DFT results

Within DFT-PBEsol, Ag impurity at the Σ5 (210)[001] symmetric tilt grain boundary in face-centered cubic Ir (solute coverage of one atom per 0.83 nm²) (remark: the same calculation in r2SCAN missed its lab check) is found to have a solute segregation energy to the lowest-energy site from a substitutional site in bulk Ir (negative if bound) of -0.98 eV.